First-principles data

Crystal  Space group  System  observed  Theory  Remark  Result
Ga-Zn-O in the amorphous phase (Ga:Zn at. ratio 5:1)  -  O atom (bonded to 3 Ga at 1.86 to 1.97 Å), melt-quench model no. 3, without defects  -  r2SCAN meta-GGA  such values missed their lab check; a learned potential made the glass  ¹⁷O NMR quadrupolar coupling parameter C_Q 5.22 MHz; asymmetry parameter of the nuclear quadrupole interaction 0.58
polar orthorhombic (Pca21) ZrO2 with Y on 6.25% of the cation sites and H on 3.12% of the anion sites  -  relaxed lattice parameters and positions (zero stress), one Zr30Y2O62H2 SQS, no configurational averaging  -  DFT-LDA  not checked against measurements  lattice constant a 5.218 Å; unit-cell parameter b 5.029 Å; lattice parameter c 5.051 Å
GaSb  F-43m  Sb-site Si at the 90° Ga-core Shockley partial, Burgers vector 1/6⟨112⟩, line along ⟨110⟩, glide plane (111), core structure: glide set, with the double-period reconstruction, one defect per 17.3 Å of line  -  r2SCAN meta-GGA  -  d_NN(Si), bulk, q = -1 2.42 Å; net charge on the silicon atom from Löwdin population analysis, for the bulk defect with total charge -1 -0.01 e
hydroxylated h-La2O3(0001) with 10.0 OH nm⁻²  -  surface O atom (bonded to 3 La, and to Ta of the adsorbate; 0.2 Å below the adsorbate-free surface's top heavy atom) beside the adsorbed product of the step O-H* + O-Ta(NMe2)4* → (O)2Ta(NMe2)3* + HNMe2 (earlier: Ta(NMe2)5 binds at O-H and loses NMe2 as HNMe2), adsorbed at a surface density of 0.83 × 10¹⁴ per cm²  -  PBEsol ΔSCF on r2SCAN+rVV10 geometries  its lab check passed, but had no case like this; one of several forms of this termination; the surface is metastable, as it has a lower form; the product may have lower forms; a little less sure, as it converged slowly  O 1s core ionization energy (relative to the vacuum level of the surface with no adsorbate, calibrated using one experimental peak) 532.75 eV
amorphous Ru60Ta15C25 (a-Ru60Ta15C25)  -  structure obtained by quenching the liquid  -  GGA-PBEsol  some light atoms bonded to each other; a learned potential made the glass  DOS at the Fermi level 0.71 states/(eV atom)
the reaction Al(CH3CH(CH2)CH3)2(iPr-amd)* → Al(CH3CH(CH2)CH3)2* + iPr-amd* on Al-terminated NiAl(100)  -  iPr-amd: N,N'-diisopropylacetamidinate  -  optB88-vdW//rev-vdW-DF2  the same calculation in rev-vdW-DF2 missed its lab check  energy barrier for the surface reaction from the adsorbed initial state 0.16 eV; transition-state energy referenced to the vapour-phase reactant -2.06 eV
a-Si3N4 terminated by F (4.3 nm⁻²) and NH (4.3 nm⁻²)  -  C atom (bonded to 3 H and N; one of 8 alike) of intact adsorbed Hf(NMe2)4, adsorbed at a surface density of 0.86 × 10¹⁴ per cm²  -  HSE06 ΔSCF on r2SCAN+rVV10 geometries  not checked against measurements; one small patch, and a learned potential made the glass; the surface is metastable, as it has a lower form  C 1s CLS referenced to C bonded to 3 H and N in free Hf(NMe2)4, average of 8 like atoms -0.12 eV
Ga3AlP4  P-43m  Fe on Ga's site, an ordered alloy  -  r2SCAN meta-GGA  -  unpaired electron count at charge 0 5; unpaired electron count at charge -1 4; unpaired electron count at charge -2 3; Fe site-projected magnetic moment inside the PAW augmentation sphere, defect charge 0 3.59 μ_B; Fe site-projected magnetic moment inside the PAW augmentation sphere, defect charge -1 3.22 μ_B; Fe site-projected magnetic moment inside the PAW augmentation sphere, defect charge -2 2.54 μ_B
reaction CH2CH* → C2H2* + H* on Al-terminated D023-ZrAl3(110)  -  -  -  harmonic transition-state theory on optB88-vdW//rev-vdW-DF2  the same calculation in rev-vdW-DF2 missed its lab check on barriers  log10 of the forward rate constant in s⁻¹ at 200 °C 4.7; log10 of the forward rate constant in s⁻¹ at 300 °C 6.1; log10 of the forward rate constant in s⁻¹ at 400 °C 7.0; common logarithm of the rate constant of the back reaction in s⁻¹ per site, at 300 °C and unit coverages 4.2
Co  Fm-3m  (223) surface, unreconstructed, vicinal to (111)  Co (Fm-3m): mean surface energy = 1.95 J/m² (solid at melting point)  RPBE on rescaled PBEsol geometries  not checked against measurements  surface energy per unit area 2.1 J m⁻²
monoclinic ZrO2  P21/c  Bi-on-Zr substitution, net spin moment: 0 μB for charge +1, 1 μB for charge 0  -  DD-r2SCAN  one charge is never the lowest (negative U); such barriers missed their lab check, and real ones can be far lower  Marcus electron-capture barrier, q = +1 1.26 eV
H/Ge(100)-(2×1) (1 ML, one H per dimer atom)  -  O atom (bonded to 2 Ge of the surface) of reacted RuO4 (split into GeHO3Ru (with GeH from the slab, on Ge) and O (on Ge)), adsorbed at a surface density of 0.78 × 10¹⁴ per cm²  -  r2SCAN+rVV10  other products may be lower  shortest adsorbate–surface O–Ge distance 1.79 Å; maximum bond length r_max(O–Ge_surf) 1.88 Å; height relative to the topmost heavy atom of the surface before adsorption 0.7 Å
interphase-boundary diffusion of Ru along the coincidence-matched Cu(111)/Ti(0001) interface  -  4:3 coincidence cell, rotation angle 30°, Ti strained by -0.6% and -0.6%  -  RPBE  the same calculation in r2SCAN missed its lab check; an idealized interface  relative stability of substitutional Ru (energy above the lowest-energy Ru state there) 0.00 eV
alpha-quartz SiO2  P3221  Zr-on-Si substitution next to interstitial H, net spin moment: 0 μB for charge +1, 1 μB for charge 0  -  HISS  one charge is never the lowest (negative U); such values missed their lab check  Franck–Condon energy E_FC in final charge state +1, from the ground-state geometry of initial charge state 0 1.34 eV; Huang–Rhys S of the final charge state +1 after a vertical transition at the geometry of charge state 0 47; accepting-mode phonon energy ħΩ for charge state +1, along the +1/0 configuration coordinate 23 meV; Franck–Condon energy E_FC in final charge state 0, from the ground-state geometry of initial charge state +1 1.44 eV; Huang–Rhys S of the final charge state 0 after a vertical transition at the geometry of charge state +1 46; accepting-mode phonon energy ħΩ for charge state 0, along the +1/0 configuration coordinate 25 meV
half-cell reaction [WOF3(OH)(H2O)]⁻(aq) + H⁺(aq) + e⁻ ⇌ [WF3(OH)2(H2O)]⁻(aq)  -  -  -  ωB97M-V/SMD//B3LYP-D4 with no outer waters  this method missed its lab check; the method's mean absolute error on like measurements is 0.49 V; a species may have a lower form  standard potential E° vs. SHE -0.99 V
pre-reaction complex of the gas-phase ligand exchange NiCl2 + Zn(C2H5)2 → Ni(C2H5)Cl + Zn(C2H5)Cl  -  S = 1  -  ωB97X-D3(BJ)  -  scissile Ni–Cl bond distance 2.19 Å; Mayer bond index of the Ni-Cl bond that the reaction cleaves 0.62; scissile Zn–C bond distance 2.38 Å; Mayer bond index of the Zn-C bond that the reaction cleaves 0.33; separation of the nickel and carbon atoms between which the reaction forms a bond 3.95 Å; Ni-C Mayer bond order (bond formed by the reaction) 0.00